formula & system & theory & remark & electronic energy of reaction [eV] & Δ$_r$G at 200 °C, p$_i$ = 1 bar for every gas [eV] & Δ$_r$G at 300 °C, p$_i$ = 1 bar for every gas [eV] & Δ$_r$G at 400 °C, p$_i$ = 1 bar for every gas [eV] \\
\hline
reaction CoCp2(g) → Co(s) + 5/3 C6H6(g) & - & rev-vdW-DF2 & this method missed its lab check, putting depositions too far uphill & -1.77 & -2.04 & -2.10 & -2.16 \\
reaction W(CH$_3$)$_6$(g) + NH$_3$(g) → W(s) + HCN(g) + 5 CH$_4$(g) & - & optB88-vdW//rev-vdW-DF2 & this method missed its lab check, putting depositions too far uphill & -3.91 & -6.52 & -7.03 & -7.52 \\
the reaction NiCp2(g) + 43/4 O2(g) → Ni(s) + 10 CO2(g) + 7/2 H2(g) + 3/2 H2O(g) & - & r²SCAN+rVV10//rev-vdW-DF2 & this method missed its lab check, putting depositions too far uphill & -44.22 & -46.00 & -46.32 & -46.65 \\
reaction 3 MoO2Cl2(g) + 2 (CH3)2NNH2(g) → Mo(s) + 2 MoOCl3(g) + 4 CO(g) + 8 H2(g) + 2 N2(g) & - & RPBE//rev-vdW-DF2 & this method missed its lab check, putting depositions too far uphill & 7.21 & -2.00 & -3.52 & -5.07 \\
the reaction 3 HfCl4(g) + 4 NH3(g) → Hf3N4(s) + 12 HCl(g) & - & optB88-vdW//rev-vdW-DF2 & this method missed its lab check, putting depositions too far uphill & 8.36 & 4.73 & 4.21 & 3.68 \\
reaction Ni(iPr-amd)2(g) + Al(CH3)3(g) → NiAl(s) + HiPr-amd(g) + CH3CHCH2(g) + 5/3 CH3CCH(g) + CH3CN(g) + HCN(g) + 25/6 H2(g) & HiPr-amd: N,N'-diisopropylacetamidine, iPr-amd: N,N'-diisopropylacetamidinate & RPBE//rev-vdW-DF2 & this method missed its lab check, putting depositions too far uphill & 4.34 & -2.15 & -3.27 & -4.39 \\
the reaction Co(acac)3(g) + 1/3 Si3H8(g) → CoSi(s) + 9/2 C2H4(g) + 6 CO(g) + 17/6 H2(g) & acac: acetylacetonate & rev-vdW-DF2 & this method missed its lab check, putting depositions too far uphill & 9.69 & -0.17 & -1.98 & -3.77 \\
the reaction Ir(hfac)(CO)2(g) + NH3(g) → Ir(s) + 2 CF3CHO(g) + HCN(g) + 2 CO(g) + 1/2 H2(g) & hfac: hexafluoroacetylacetonate & r²SCAN+rVV10//rev-vdW-DF2 & this method missed its lab check, putting depositions too far uphill & 4.55 & 1.35 & 0.76 & 0.19 \\